Computed values

1. Nd-doped polar orthorhombic ZrO2 (Pca2₁) with Nd on 12.5% of cation sites and charge-compensating vacancies on 3.12% of O sites, unstressed, disorder represented by a single Zr28Nd4O62 quasirandom cell: DFT (PBEsol) (remark: not checked against measurements; the polar phase is strongly distorted) Hill average of the bulk modulus, KH 191 GPa, arithmetic mean of the Voigt and Reuss shear moduli 80 GPa
2. polar orthorhombic (Pca21) HfO2 with La on 6.25% of the cation sites and Ta on 6.25% of the cation sites, stress-free, one quasi-random Hf28La2Ta2O64 cell: DFT (PBEsol) (remark: not checked against measurements) Hill average of the bulk modulus, KH 209 GPa, arithmetic mean of the Voigt and Reuss shear moduli 104 GPa
3. HfO2 doped with 6.25% W (cation-site basis) in the polar orthorhombic Pca2_1 phase, with 3.12% cation vacancies (cation-site basis) as charge compensation, unstressed, disorder represented by a single Hf29W2O64 quasirandom cell: HSE06 hybrid DFT (remark: not checked against measurements) Hill average of the bulk modulus, KH 148 GPa, arithmetic mean of the Voigt and Reuss shear moduli 97 GPa
4. Y- and F-doped o-Hf0.5Zr0.5O2 (Pca2₁), Y on 6.25% of cation sites and F on 3.12% of anion sites, unstressed, disorder represented by a single Hf15Zr15Y2O62F2 quasirandom cell: DFT-LDA (remark: not checked against measurements) Hill average of the bulk modulus, KH 226 GPa, arithmetic mean of the Voigt and Reuss shear moduli 110 GPa
5. ZrO2:Ge (polar orthorhombic, Pca2_1) with Ge on 6.25% of cation sites and 3.12% of O sites vacant, the vacancies uncompensated, unstressed, disorder represented by a single Zr30Ge2O62 quasirandom cell: r²SCAN+rVV10 (remark: not checked against measurements) Hill average of the bulk modulus, KH 168 GPa, arithmetic mean of the Voigt and Reuss shear moduli 94 GPa
6. polar orthorhombic (Pca21) Hf0.5Zr0.5O2 with Si on 3.12% of the cation sites and uncompensated vacancies on 3.12% of the O sites, stress-free, one quasi-random Zr16Hf15SiO62 cell: DFT (PBEsol) (remark: not checked against measurements) Hill average of the bulk modulus, KH 190 GPa, arithmetic mean of the Voigt and Reuss shear moduli 100 GPa
7. Pb-doped polar orthorhombic Hf0.5Zr0.5O2 (Pca2₁) with Pb on 9.38% of cation sites and charge-compensating vacancies on 4.69% of O sites, unstressed, disorder represented by a single Zr15Hf14Pb3O61 quasirandom cell: DFT-LDA (remark: not checked against measurements) Hill average of the bulk modulus, KH 176 GPa, arithmetic mean of the Voigt and Reuss shear moduli 89 GPa
8. oxygen-deficient, yttrium-doped ZrO2 in the polar Pca21 structure (compensating vacancies on 3.12% of O sites, dopants on 12.5% of cation sites and filling adjacent cation layers one by one along the c axis), Zr28Y4O62 supercell, cell shape and volume relaxed to zero stress: r²SCAN+rVV10 (remark: not checked against measurements; the polar phase is strongly distorted) Hill average of the bulk modulus, KH 203 GPa, arithmetic mean of the Voigt and Reuss shear moduli 85 GPa
9. Ba-doped tetragonal (P42/nmc) HfO2 with Ba on 3.12% of cation sites and compensating vacancies on 1.56% of O sites, unstressed, disorder represented by a single Hf31BaO63 quasirandom cell: r²SCAN+rVV10 (remark: not checked against measurements; the tetragonal cell is distorted, and is tetragonal only on average) Hill average of the bulk modulus, KH 175 GPa, arithmetic mean of the Voigt and Reuss shear moduli 43 GPa
10. polar orthorhombic (Pca21) Hf0.5Zr0.5O2 with Ce on 3.12% of the cation sites, stress-free, one quasi-random Zr16Hf15CeO64 cell: r2SCAN meta-GGA (remark: not checked against measurements) Hill average of the bulk modulus, KH 212 GPa, arithmetic mean of the Voigt and Reuss shear moduli 109 GPa
11. polar orthorhombic (Pca21) ZrO2 with Al on 6.25% of the cation sites, compensating vacancies on 1.56% of the O sites and uncompensated vacancies on 1.56% of the O sites, stress-free, one quasi-random Zr30Al2O62 cell: DFT (PBEsol) (remark: not checked against measurements; uncertain, as one strain is very soft) Hill average of the bulk modulus, KH 191 GPa, arithmetic mean of the Voigt and Reuss shear moduli 84 GPa
12. P21/c-Hf0.25Zr0.75O2, unstressed, disorder represented by a single Zr24Hf8O64 quasirandom cell: r²SCAN+rVV10 (remark: not checked against measurements) Hill average of the bulk modulus, KH 175 GPa, arithmetic mean of the Voigt and Reuss shear moduli 96 GPa
13. titanium-doped ZrO2 in the polar Pca2_1 phase, Ti on 12.5% of cation sites, unstressed, disorder represented by a single Zr28Ti4O64 quasirandom cell: r2SCAN meta-GGA (remark: not checked against measurements; uncertain, as one strain is very soft) Hill average of the bulk modulus, KH 140 GPa, arithmetic mean of the Voigt and Reuss shear moduli 89 GPa
14. polar orthorhombic (Pca21) Hf0.5Zr0.5O2 with S on 6.25% of the anion sites, unstressed, disorder represented by a single Hf16Zr16O60S4 quasirandom cell: DFT-LDA (remark: not checked against measurements) Hill average of the bulk modulus, KH 214 GPa, arithmetic mean of the Voigt and Reuss shear moduli 90 GPa
15. polar orthorhombic (Pca21) ZrO2 with Gd on 12.5% of the cation sites and compensating vacancies on 3.12% of the O sites, stress-free, one quasi-random Zr28Gd4O62 cell: DFT (PBEsol) (remark: not checked against measurements; a more distorted form of the stress-free polar phase is lower) Hill average of the bulk modulus, KH 201 GPa, arithmetic mean of the Voigt and Reuss shear moduli 84 GPa
16. polar orthorhombic (Pca21) HfO2 with Gd on 12.5% of the cation sites, Ti on 6.25% of the cation sites and compensating vacancies on 3.12% of the O sites, stress-free, one quasi-random Hf26Gd4Ti2O62 cell: r2SCAN meta-GGA (remark: not checked against measurements; the polar phase is strongly distorted) Hill average of the bulk modulus, KH 210 GPa, arithmetic mean of the Voigt and Reuss shear moduli 94 GPa
17. O-deficient orthorhombic Pca2_1 Hf0.25Zr0.75O2 with uncompensated vacancies on 6.25% of the O sites, unstressed, disorder represented by a single Zr24Hf8O60 quasirandom cell: HSE06 hybrid DFT (remark: not checked against measurements) Hill average of the bulk modulus, KH 199 GPa, arithmetic mean of the Voigt and Reuss shear moduli 105 GPa
18. Sm-doped polar orthorhombic Hf0.5Zr0.5O2 (Pca2₁) with Sm on 6.25% of cation sites and charge-compensating vacancies on 1.56% of O sites, unstressed, disorder represented by a single Hf15Zr15Sm2O63 quasirandom cell: DFT-LDA (remark: not checked against measurements) Hill average of the bulk modulus, KH 220 GPa, arithmetic mean of the Voigt and Reuss shear moduli 104 GPa
19. Lu-doped polar orthorhombic ZrO2 (Pca2₁) with Lu on 6.25% of cation sites and charge-compensating vacancies on 1.56% of O sites, unstressed, disorder represented by a single Zr30Lu2O63 quasirandom cell: HSE06 hybrid DFT (remark: not checked against measurements) Hill average of the bulk modulus, KH 205 GPa, arithmetic mean of the Voigt and Reuss shear moduli 100 GPa
20. tetragonal (P42/nmc) ZrO2 with Gd on 12.5% of the cation sites and F on 6.25% of the anion sites, stress-free, one quasi-random Zr28Gd4O60F4 cell: r²SCAN+rVV10 (remark: not checked against measurements) Hill average of the bulk modulus, KH 184 GPa, arithmetic mean of the Voigt and Reuss shear moduli 63 GPa
21. Dy-doped polar orthorhombic ZrO2 (Pca2₁) with Dy on 12.5% of cation sites and charge-compensating vacancies on 3.12% of O sites, unstressed, disorder represented by a single Zr28Dy4O62 quasirandom cell: r2SCAN meta-GGA (remark: not checked against measurements; a more distorted form of the stress-free polar phase is lower) Hill average of the bulk modulus, KH 201 GPa, arithmetic mean of the Voigt and Reuss shear moduli 89 GPa
22. tetragonal (P42/nmc) Hf0.5Zr0.5O2 with Y on 6.25% of the cation sites, Ce on 3.12% of the cation sites and compensating vacancies on 1.56% of the O sites, stress-free, one quasi-random Zr15Hf14Y2CeO63 cell: r²SCAN+rVV10 (remark: not checked against measurements) Hill average of the bulk modulus, KH 195 GPa, arithmetic mean of the Voigt and Reuss shear moduli 57 GPa
23. (In, Ta)-codoped t-Hf0.5Zr0.5O2 (P42/nmc) with dopants on 6.25% and 6.25% of cation sites, respectively, unstressed, disorder represented by a single Hf14Zr14In2Ta2O64 quasirandom cell: r²SCAN+rVV10 (remark: not checked against measurements) Hill average of the bulk modulus, KH 199 GPa, arithmetic mean of the Voigt and Reuss shear moduli 55 GPa
24. Hf0.5Zr0.5O2 (polar orthorhombic, Pca2_1) co-doped with Y on 6.25% and Ga on 6.25% of cation sites, with charge-compensating vacancies on 3.12% of the O sublattice, unstressed, disorder represented by a single Hf14Zr14Y2Ga2O62 quasirandom cell: DFT-LDA (remark: not checked against measurements) Hill average of the bulk modulus, KH 211 GPa, arithmetic mean of the Voigt and Reuss shear moduli 85 GPa